Simulation summary

crystal & symmetry & case & method & remark & result \\
\hline
wurtzite gallium nitride & - & tungsten interstitial defect, charge +3, spin 1/2, about Cs symmetry, nucleus: Ga with 4 N at 1.90 to 1.97 Å, 2.95 Å from the atom with the most spin, mean of 2 alike & PBEsol on HSE06 geometries & - & nuclear quadrupole coupling constant (NQCC) of gallium-69 -23.7 MHz; integrated spin magnetization in the atom's Voronoi volume 0.014 electrons \\
β-Ga2O3 & C2/m & Al on Ga's site next to interstitial O, charge +1, spin 1/2, on the Ga site with 6 O at a mean 2.00 Å, about C1 symmetry, nucleus: Ga with 6 O at 1.91 to 2.09 Å, 2.91 Å from the atom with the most spin & HSE06 hybrid DFT & - & nuclear quadrupole coupling constant (NQCC) of gallium-69 -13.9 MHz; quadrupolar asymmetry parameter η$_{Q}$ 0.42; integrated spin magnetization in the atom's Voronoi volume -0.002 electrons; spin-up minus spin-down s occupation in the atom's PAW sphere -0.001 electrons; atomic p spin population ρ$_{p}$ (PAW sphere) -0.002 electrons \\
IGZO & No. 10 & nitrogen interstitial defect, Ga and Zn ordered in rows, charge +2, spin 1/2, about Cs symmetry, nucleus: Ga with 5 O at 1.83 to 2.09 Å, 2.47 Å from the atom with the most spin & HSE06 hybrid DFT & the sign means little, as η is near 1 & nuclear quadrupole coupling constant (NQCC) of gallium-69 -36.2 MHz; quadrupolar asymmetry parameter η$_{Q}$ 0.94 \\